[r2SCAN+rVV10] orthorhombic Fe2Ti2Zr2As3 (No. 44): net moment = 0.48 μB per atom